Calculated properties

[DFT (PBEsol)] rock-salt SrPo(001) surface, 6.8 Å thick layer: surface energy = 0.30 J/m2
[r²SCAN+rVV10] IrBaP(001) surface in No. 64, 11.5 Å thick layer: surface energy = 1.62 J/m2
[r2SCAN meta-GGA] ordered In0.6Ga0.4P0.4Sb0.6(11-20) surface in No. 160, 8.6 Å thick layer: surface energy = 0.40 J/m2
[DFT (PBEsol)] VTaNbC3 in I4mm, (110) surface, 6.5 Å film: surface energy = 1.67 J/m2
[vdW-DF] AuTiZr2(110) surface in No. 123, 4.4 Å thick layer (remark: doubtful: it includes the strain energy of another functional's geometry): surface energy = 1.62 J/m2
[DFT-LDA] ordered In0.5Ga0.5Sb(010) surface in No. 26, 7.7 Å thick layer (remark: doubtful: it includes the strain energy of another functional's geometry): surface energy = 0.48 J/m2
[MS1] bcc Cr(311) surface, 3.8 Å thick layer (remark: doubtful: it includes the strain energy of another functional's geometry): surface energy = 2.99 J/m2; vs lab value: Cr (bcc, Im-3m): mean surface energy 2.32 J/m² (best value, extrapolated to 0 K)
[BEEF-vdW] AlAu2(010) surface in No. 36, 13.3 Å thick layer (remark: doubtful: it includes the strain energy of another functional's geometry): surface energy = 1.04 J/m2
[r2SCAN meta-GGA] Fe2LaSi(11-20) surface in No. 160, 7.8 Å thick layer (remark: doubtful: it includes the strain energy of another functional's geometry): surface energy = 1.50 J/m2
[r2SCAN meta-GGA] Ta5Pt in C2/m, (100) surface, 14.4 Å film: surface energy = 3.63 J/m2
[mBEEF] AlAu2Pd2(001) surface in No. 139, 9.0 Å thick layer (remark: doubtful: it includes the strain energy of another functional's geometry): surface energy = 0.86 J/m2
[PBEsol+SOC] Mn2PuSi2(100) surface in No. 139, 5.7 Å thick layer (remark: doubtful: the run may have ended in a false, metastable or unconverged electronic or spin state): surface energy = 2.41 J/m2
[DFT (PBEsol)] Mg2ScCu in I4/mmm, (100) surface, 6.7 Å film: surface energy = 1.13 J/m2
[MACE-MPA-0 (machine-learned potential)] SrScAs in I4/mmm, (100) surface, 4.4 Å film: surface energy = 0.65 J/m2
[PBEsol+D3(BJ)] ordered In0.25Ga0.25Al0.5P0.5Sb0.5(010) surface in No. 8, 6.2 Å thick layer (remark: doubtful: it includes the strain energy of another functional's geometry): surface energy = 0.81 J/m2
[r2SCAN meta-GGA] Ni2La3Ge2(100) surface in No. 71, 6.4 Å thick layer: surface energy = 1.12 J/m2
[r2SCAN meta-GGA] Mg5Rh4In in P4/mmm, (110) surface, 6.6 Å film: surface energy = 1.48 J/m2
[HSE06 hybrid DFT] roterbärite (BiPdCuSe3), (010) slab, 7.9 Å thick layer: surface energy = 0.51 J/m2
[SevenNet-0 (machine-learned potential)] Nb2FeO6(010) surface in No. 12, 3.7 Å thick layer: surface energy = 0.52 J/m2
[DFT (PBEsol)] Al3RhIr2Hf3(10-10) surface in No. 189, 6.2 Å thick layer: surface energy = 2.41 J/m2
[r²SCAN+D3(BJ)] Sc4CP2(010) surface in No. 55, 15.5 Å thick layer: surface energy = 1.97 J/m2
[DFT-LDA] Y2CuSe in Cmcm, (100) surface, 3.9 Å film (remark: doubtful: it includes the strain energy of another functional's geometry): surface energy = 1.39 J/m2
[HSE06 hybrid DFT] V2Co2O7(110) surface in No. 12, 9.8 Å thick layer: surface energy = 0.33 J/m2
[DFT (PBEsol)] Ga5Ni4Ru(110) surface in No. 123, 6.2 Å thick layer: surface energy = 1.40 J/m2
[PET-OMat-S (machine-learned potential)] La2Fe2P2N in C2/m, (110) surface, 6.9 Å film: surface energy = 1.10 J/m2
[HSE06 hybrid DFT] Mo3Nb2Ta(010) surface in No. 38, 9.6 Å thick layer (remark: doubtful: it includes the strain energy of another functional's geometry): surface energy = 3.31 J/m2
[r2SCAN meta-GGA] CsRbCaCl4 in I4mm, (100) surface, 13.3 Å film: surface energy = 0.19 J/m2
[r²SCAN+SOC] BaPdP in P63/mmc, (11-20) surface, 6.2 Å film: surface energy = 0.88 J/m2
[r²SCAN+rVV10+SOC] Ta10Ge7(10-11) surface in No. 162, 8.4 Å thick layer (remark: doubtful: it includes the strain energy of another functional's geometry): surface energy = 2.15 J/m2
[HSE06 hybrid DFT] SrCuO2 in Cmcm, (100) surface, 3.6 Å film (remark: doubtful: it includes the strain energy of another functional's geometry): surface energy = 0.74 J/m2
[r2SCAN meta-GGA] Sn2LaLi(001) surface in No. 63, 11.3 Å thick layer: surface energy = 0.68 J/m2
[MACE-MPA-0 (machine-learned potential)] ordered AgAlS0.5Se1.5(100) surface in No. 5, 10.8 Å thick layer: surface energy = 0.62 J/m2